Simulation summary

double perovskite YBa2SbO6, +4.5% [110]/[001] shear strain
functional: r2SCAN
computed direct band gap: 4.639 eV